{"formula": "ilmenite-type MnGeO3", "sg": "R-3", "case": "Bi substituting for Ge, 1 in 8", "xc": "PBEsol", "net spin magnetisation per cell [μ_B]": 0.916, "largest atomic spin magnetic moment [μ_B]": 4.265}
{"formula": "BiSbSe3", "case": "neutral antimony-on-selenium antisite defect (Sb(Se)) (next to 3 Sb) in a sheet, with +1.5% equibiaxial in-plane strain applied to a 35-atom cell", "xc": "HSE06", "remark": "doubtful", "net spin magnetisation per cell [μ_B]": 1}
{"formula": "Ba2HfZrO6", "sg": "P4/mmm, #123", "case": "neutral fluorine in an interstitial position (F(i)), 30 atoms/cell", "xc": "PBE", "net spin magnetisation per cell [μ_B]": 1, "largest atomic spin magnetic moment [μ_B]": 0.626}
{"formula": "Mg3Sb2", "sg": "P-3m1", "case": "neutral F interstitial, 30-atom cell", "xc": "HSE06", "remark": "doubtful", "net spin magnetisation per cell [μ_B]": 0.000, "largest atomic spin magnetic moment [μ_B]": 0.000}
{"formula": "β-BaFe2S4", "sg": "I4/m, #87", "case": "neutral barium vacancy (V(Ba)), 28 atoms/cell", "xc": "SCAN", "net spin magnetisation per cell [μ_B]": 0.003, "largest atomic spin magnetic moment [μ_B]": 2.940}
{"formula": "Sn5S4Se6", "sg": "P-3m1, #164", "case": "phosphorus dopant on a sulfur site (P(S)) (site 2 of 2), P doping level: 8.33%", "xc": "PBE+D3(BJ)", "remark": "doubtful", "net spin magnetisation per cell [μ_B]": 0.230, "largest atomic spin magnetic moment [μ_B]": 0.044}
{"formula": "BN", "sg": "P-6m2", "case": "neutral N vacancy (site 2 of 2), 48-atom cell", "xc": "rev-vdW-DF2", "remark": "doubtful: the moment doesn't fit the electron count, so bands are partly filled on this k-mesh", "net spin magnetisation per cell [μ_B]": 0.777, "largest atomic spin magnetic moment [μ_B]": 0.076}
{"formula": "Cd2SSe", "sg": "R3m, #160", "case": "phosphorus dopant on a selenium site (P(Se)) (site 2 of 2), P doping level: 12.5%", "xc": "mBJ", "remark": "doubtful: the moment doesn't fit the electron count, so bands are partly filled on this k-mesh", "net spin magnetisation per cell [μ_B]": 0.778, "largest atomic spin magnetic moment [μ_B]": 0.264}
{"formula": "β-Si3N4", "case": "sulfur dopant on a nitrogen site (S(N)) (site 2 of 2), substitution level 1/16", "xc": "PBE", "net spin magnetisation per cell [μ_B]": 1, "largest atomic spin magnetic moment [μ_B]": 0.069}
{"formula": "MoVSTe3", "sg": "P3m1, #156", "case": "neutral tellurium vacancy (Vac(Te)) (site 2 of 3), 24 atoms/cell", "xc": "LDA", "net spin magnetisation per cell [μ_B]": 0.000, "largest atomic spin magnetic moment [μ_B]": 0.000}
{"formula": "InGaAlP3", "sg": "P3m1, #156", "case": "neutral phosphorus vacancy (V(P)) (next to 1 Al and 3 Ga), 24 atoms/cell", "xc": "PBEsol", "remark": "doubtful: the moment doesn't fit the electron count, so bands are partly filled on this k-mesh", "net spin magnetisation per cell [μ_B]": 0.554, "largest atomic spin magnetic moment [μ_B]": 0.045}
{"formula": "β-Ge3N4", "case": "aluminum dopant on a germanium site (Al(Ge)), substitution level 1/12", "xc": "PBEsol", "remark": "doubtful", "net spin magnetisation per cell [μ_B]": 0.001, "largest atomic spin magnetic moment [μ_B]": 0.000}
{"formula": "In2Ga3AlN6", "sg": "P3m1, #156", "case": "neutral nitrogen vacancy (V(N)) (site 1 of 6), 48 atoms/cell", "xc": "r²SCAN+rVV10", "remark": "doubtful", "net spin magnetisation per cell [μ_B]": 0.250, "largest atomic spin magnetic moment [μ_B]": 0.009}
{"formula": "LiIO3", "sg": "P6_3, #173", "case": "neutral fluorine in an interstitial position (F(i)), 30 atoms/cell", "xc": "PBE", "remark": "doubtful", "net spin magnetisation per cell [μ_B]": 0.118, "largest atomic spin magnetic moment [μ_B]": 0.066}
{"formula": "cubic CsLiMoO4", "case": "cobalt dopant on a lithium site (Co(Li)), substitution level 1/4", "xc": "r²SCAN+rVV10", "net spin magnetisation per cell [μ_B]": 2, "largest atomic spin magnetic moment [μ_B]": 2.128}
{"formula": "LaAlO3", "sg": "I4/mcm, #140", "case": "lead dopant on an aluminum site (Pb(Al)), substitution level 1/8", "xc": "PBEsol", "net spin magnetisation per cell [μ_B]": 1, "largest atomic spin magnetic moment [μ_B]": 0.161}
{"formula": "LaTa3O9", "sg": "C2/m", "case": "N substituting for O (site 2 of 7), 1 in 18", "xc": "PBEsol", "net spin magnetisation per cell [μ_B]": 1, "largest atomic spin magnetic moment [μ_B]": 0.499}
{"formula": "MnCr2S4", "sg": "I4_1/amd, #141", "case": "bismuth dopant on a manganese site (Bi(Mn)), substitution level 1/4", "xc": "r2SCAN", "net spin magnetisation per cell [μ_B]": 10, "largest atomic spin magnetic moment [μ_B]": 4.278}
{"formula": "CrGaO3", "sg": "R3c", "case": "Ge substituting for Ga, 25% Ge", "xc": "LAK", "net spin magnetisation per cell [μ_B]": 12.99, "largest atomic spin magnetic moment [μ_B]": 3.224}
{"formula": "GaAl3O6", "sg": "R3", "case": "Pb substituting for Al (site 2 of 3), 1 in 12", "xc": "LDA", "net spin magnetisation per cell [μ_B]": 0.926, "largest atomic spin magnetic moment [μ_B]": 0.246}
{"formula": "Mg4SeTe3", "sg": "P3m1", "case": "neutral Mg vacancy (site 3 of 4), under -1% of biaxial strain in the (0001) plane (on the ordered crystal's own axes), 32-atom cell", "xc": "LDA", "remark": "doubtful: the moment doesn't fit the electron count, so bands are partly filled on this k-mesh", "net spin magnetisation per cell [μ_B]": 1.186, "largest atomic spin magnetic moment [μ_B]": 0.173}
{"formula": "zinc-blende AlN", "case": "selenium dopant on a nitrogen site (Se(N)), substitution level 1/16", "xc": "PBEsol", "remark": "doubtful", "net spin magnetisation per cell [μ_B]": 0.341, "largest atomic spin magnetic moment [μ_B]": 0.003}
{"formula": "TiSiC2", "sg": "P6_3mc, #186", "case": "neutral hydrogen in an interstitial position (H(i)), 32 atoms/cell", "xc": "HSE06", "remark": "doubtful", "net spin magnetisation per cell [μ_B]": 0.500, "largest atomic spin magnetic moment [μ_B]": 0.059}
{"formula": "ZnSnSi2O7", "sg": "C2, #5", "case": "antimony dopant on a silicon site (Sb(Si)), substitution level 1/6", "xc": "PBE+D3", "remark": "doubtful", "net spin magnetisation per cell [μ_B]": 0.926}